Simulation summary

[HSE06-D3(BJ)//r2SCAN+rVV10 with a CCSD(T) cluster correction] α-cristobalite SiO2(101) at a single-silanol coverage of 4.9 groups/nm², etch step (*O)3Si(CH3) + H2O(g) → (*O)3Si(OH) + CH4(g) (H2O replacing CH3), 1.63 nm² surface cell (remark: r2SCAN+rVV10 missed its lab check on barriers): activation barrier (from the adsorbed state) = 2.62 eV, transition-state energy (relative to the separated reactants) = 1.91 eV, reverse barrier (from the adsorbed products) = 3.23 eV